YAuPb (space group F-43m) | WC | N(E) within ~0.4 eV of EF 0.127 states/eV per atom